Calculated properties

Calculations on Ga1 Ir2 Y6 (Immm) with r²SCAN yield a states at the Fermi level of 0.67 per eV per atom.
With r²SCAN, we obtain for hafnium monosilicide (HfSi) (Cmcm) a states at the Fermi level of 0.22 per eV per atom.
Calculations on MgSc3Zr2N6 (C2/m) with r²SCAN yield a states at the Fermi level of 0.13 per eV per atom.
With r²SCAN, we obtain for B6 Ca1 Ru2 (Immm) a states at the Fermi level of 0.38 per eV per atom.
Calculations on Ga2 Mg1 Rh1 Sc4 (R$\bar{3}$m) with r²SCAN yield a states at the Fermi level of 0.47 per eV per atom.
Calculations on Al2 Cu1 Fe1 (Fm$\bar{3}$m) with r²SCAN yield a states at the Fermi level of 0.32 per eV per atom.
With r²SCAN, we obtain for Al1 Sc2 Zn5 (Amm2) a states at the Fermi level of 0.43 per eV per atom.
Calculations on Ir2 Tm5 (C2/c) with r²SCAN yield a states at the Fermi level of 0.79 per eV per atom.
Calculations on Ag1 Mg2 (P$\bar{6}$2m) with r²SCAN yield a states at the Fermi level of 0.32 per eV per atom.
With r²SCAN, we obtain for Au8In2Bi (P-1) a states at the Fermi level of 0.29 per eV per atom.
With r²SCAN, we obtain for La3 Si2 Zn2 (C2/m) a states at the Fermi level of 0.65 per eV per atom.
With r²SCAN, we obtain for La2Pd3Si5 (Ibam) a states at the Fermi level of 0.26 per eV per atom.
Calculations on Sc4 Se3 Sn1 (I4/mmm) with r²SCAN yield a states at the Fermi level of 0.44 per eV per atom.
With r²SCAN, we obtain for In1 La12 Ru6 (Im$\bar{3}$) a states at the Fermi level of 0.95 per eV per atom.
With r²SCAN, we obtain for Ca1 Rh3 Si1 Zn1 (P$\bar{6}$m2) a states at the Fermi level of 0.44 per eV per atom.
Calculations on Mg3 Rh4 Th1 (R$\bar{3}$m) with r²SCAN yield a states at the Fermi level of 0.30 per eV per atom.
Calculations on Au4 Rh1 (I4/m) with r²SCAN yield a states at the Fermi level of 0.46 per eV per atom.
Calculations on Sc5TaIr6 (Immm) with r²SCAN yield a states at the Fermi level of 0.29 per eV per atom.
Calculations on half-Heusler MgNiBi (F$\bar{4}$3m) with r²SCAN yield a states at the Fermi level of 0.48 per eV per atom.
With r²SCAN, we obtain for Pd2PtAl3 (P4/mmm) a states at the Fermi level of 0.30 per eV per atom.
With r²SCAN, we obtain for RhPd12Pt3 (P4/mmm) a states at the Fermi level of 1.40 per eV per atom.
With r²SCAN, we obtain for Au2 Ta2 V1 (I4/mmm) a states at the Fermi level of 0.69 per eV per atom.
With r²SCAN, we obtain for Al2 B1 Rh6 (Fm$\bar{3}$m) a states at the Fermi level of 0.62 per eV per atom.
With r²SCAN, we obtain for Nb5 Sn2 Ta1 (P$\bar{4}$m2) a states at the Fermi level of 1.18 per eV per atom.
Calculations on Sc3Mg7 (C2/m) with r²SCAN yield a states at the Fermi level of 0.70 per eV per atom.
With r²SCAN, we obtain for Ca1 Ir1 Sr2 (Pnma) a states at the Fermi level of 0.48 per eV per atom.
With r²SCAN, we obtain for Ge1 Mn1 Ni4 (C2/m) a states at the Fermi level of 0.47 per eV per atom.
With r²SCAN, we obtain for Y3ScFe8 (R3m) a states at the Fermi level of 1.07 per eV per atom.
Calculations on Au3 Ca2 Cu1 Ge4 (P$\bar{4}$m2) with r²SCAN yield a states at the Fermi level of 0.33 per eV per atom.
Calculations on Ni3 Sn4 Y2 Zn1 (P$\bar{4}$m2) with r²SCAN yield a states at the Fermi level of 0.36 per eV per atom.
Calculations on Ca2MgIn (Fm-3m) with r²SCAN yield a states at the Fermi level of 0.46 per eV per atom.
With r²SCAN+rVV10, we obtain for YbAgSe2 (P212121) a states at the Fermi level of 0.62 per eV per atom.